Computed values

Q: What does r²SCAN molecular dynamics give for a PKA on the Ga sublattice of gallium antimonide (GaSb) (F$\bar{4}$3m) ([-1 1 0.2] knock-on in a 144-atom cell at 0 K, 4-fold coordinated by Sb, launched 43° from the vector to a bonded neighbour, initial line of flight passing 0.6 Å from the Ga atom 4.3 Å ahead) (remark: not checked against measurements; from the kinematics of one head-on collision with a free atom)?
A: The minimum Xe ion energy to give the threshold recoil (for any lasting damage) is 7.99 eV and the minimum electron energy to give the threshold recoil (for any lasting damage) is 193 keV.